formula  symmetry  case  functional  remark  maximum zone-center phonon frequency (no LO-TO splitting) [1/cm]
Ca2CdBi2  Cmc21  on the lattice of Sr2CdBi2  PET-OMat-S (machine-learned potential)  without LO-TO splitting  164
ZrTa2Rh9  P-3m1  -2% uniaxial strain along [11-20]  PBEsol  without LO-TO splitting  265
Y-Ru-Zn compound Y4RuZn3  #123  -  PET-OMat-S (machine-learned potential)  without LO-TO splitting  190
Ti-V-W compound TiV4W  #216  +2% biaxial strain in (001), no Poisson relaxation  PBEsol  without LO-TO splitting  372
MgHg4STe4  #44  uniaxial ε_[001] = -3%, ε⊥ = 0  r²SCAN  without LO-TO splitting  331
Mg-Au-Cu compound Mg3Au2Cu  #65  at the lattice parameters of Mg3Ir2Cu  r²SCAN  without LO-TO splitting  352
TaFePtPd  I-4m2  -2% biaxial strain in the (001) plane  EAM (force field)  doubtful: it relaxed to a cell whose proportions differ from the given one's by over 8%; without LO-TO splitting  218
Ge4SnS3Se2  Imm2  -  PBEsol  without LO-TO splitting  251
magnesium cadmium oxide MgCdO2  #59  -  PBEsol  without LO-TO splitting  502
Cs-K-In-Pb compound CsKIn2Pb2  #99  -  HISS  without LO-TO splitting  130
monoclinic AlNbO4  #12  -  r²SCAN  without LO-TO splitting  935
Be2Cd3STe4  Imm2  at 6 GPa  PBEsol  without LO-TO splitting  605